DFT results

Ga2GeTe (R3m, #160) by DFT (PBE) (remark: doubtful: it includes the strain energy of another functional's geometry) -> E_f -0.1 eV atom⁻¹
ordered Na0.75Li0.25H (Pm-3m, #221) by PET-MAD-S 1.6+D3(BJ) (machine-learned potential) -> E_f -0.3 eV atom⁻¹
ordered Sn0.5Si0.5O2 (P21, #4) by MACE-MPA-0 (machine-learned potential) -> E_f -2.2 eV atom⁻¹
CoO3Sn (R-3, #148) by DFT-LDA (remark: doubtful: it includes the strain energy of another functional's geometry) -> E_f -1.4 eV atom⁻¹
Hf2MoO10W (Cm, #8) by DFT-LDA -> E_f -3.0 eV atom⁻¹
WSeTe (R3m) by r2SCAN+rVV10 (remark: doubtful: it includes the strain energy of another functional's geometry) -> E_f -0.3 eV atom⁻¹
Sb2SnZn (I-42d, #122) by PBE+D3 (remark: doubtful: it includes the strain energy of another functional's geometry) -> E_f 0.0 eV atom⁻¹
InO4V-III by r2SCAN meta-GGA (remark: doubtful: it includes the strain energy of another functional's geometry) -> E_f -2.3 eV atom⁻¹
InN by PET-OMAD-S (machine-learned potential) -> E_f 0.0 eV atom⁻¹ [measured: formation enthalpy = -0.0881 eV/atom]
ordered Sc0.6In0.4N (C2/m, #12) by r2SCAN meta-GGA -> E_f -1.3 eV atom⁻¹
Pb4SnSeTe2S2 (Imm2) by DFT (PBE) -> E_f -0.4 eV atom⁻¹
WMoS2Se2 (Pm) by PET-MAD-S 1.6+D3(BJ) (machine-learned potential) -> E_f -0.9 eV atom⁻¹
La2YNbO7 (Ama2) by SevenNet-0+D3(BJ) (machine-learned potential) -> E_f -3.4 eV atom⁻¹
AlGaN5Sc3 (Cmcm, #63) by DFT (PBEsol) (remark: doubtful: it includes the strain energy of another functional's geometry) -> E_f -1.5 eV atom⁻¹
I4LaO4Y3 (I4mm, #107) by PBE+D3(BJ) -> E_f -3.0 eV atom⁻¹
Fe3Ge2Mo3 (Pmmm, #47) by SevenNet-0 (machine-learned potential) (remark: doubtful: it relaxed to a cell whose proportions differ from the given one's by over 8%) -> E_f -0.1 eV atom⁻¹
Al3Ga2InP2Sb4 (C2, #5) by PET-MAD-S 1.6 (machine-learned potential) -> E_f -0.3 eV atom⁻¹
Al2NiPt (Pmn21, #31) by DFT (PBE) -> E_f -0.7 eV atom⁻¹
Al2LiRh (Fm-3m, #225) by DFT (PBE) (remark: doubtful: it includes the strain energy of another functional's geometry) -> E_f -0.7 eV atom⁻¹
ordered Sn0.25Ge0.125Si0.625 (Cm, #8) by RPBE -> E_f 0.1 eV atom⁻¹
SrZrO3 (Pnma) by TPSS (remark: doubtful: it includes the strain energy of another functional's geometry) -> E_f -3.4 eV atom⁻¹ [measured: formation enthalpy = -1767.3 kJ/mol (298 K)]
ordered Sn0.5Ge0.25Si0.25 (R3m, #160) by optB88-vdW (remark: doubtful: it includes the strain energy of another functional's geometry) -> E_f 0.1 eV atom⁻¹
Co3Fe2Ni2Pt (Pmmm, #47) by MACE-MPA-0 (machine-learned potential) -> E_f -0.1 eV atom⁻¹
ordered PtAl1.5Ga0.5 (Pn-3m, #224) by MACE-MPA-0 (machine-learned potential) -> E_f -0.8 eV atom⁻¹
Zr2GeSiO8 (Pm) by WC (remark: doubtful: it includes the strain energy of another functional's geometry) -> E_f -2.7 eV atom⁻¹
Ba2BiS6Sb (C2/m, #12) by AM05 (remark: doubtful: it includes the strain energy of another functional's geometry) -> E_f -0.9 eV atom⁻¹
AlAs4Ga4Sb (Cm, #8) by MACE-MPA-0 (machine-learned potential) -> E_f -0.3 eV atom⁻¹
CaCl8Mg3 (C2/m, #12) by r2SCAN+rVV10 -> E_f -2.3 eV atom⁻¹
Na4ZrSnSe6 (P1) by DFT (PBEsol) -> E_f -1.0 eV atom⁻¹
AlIn3Sb4 (Pm-3m) by RPBE (remark: doubtful: it includes the strain energy of another functional's geometry) -> E_f 0.1 eV atom⁻¹
In2Ga3As5 (C2) by DFT (PBEsol) -> E_f -0.3 eV atom⁻¹
ordered In0.5Ga0.5As (P3m1, #156) by r2SCAN meta-GGA -> E_f -0.4 eV atom⁻¹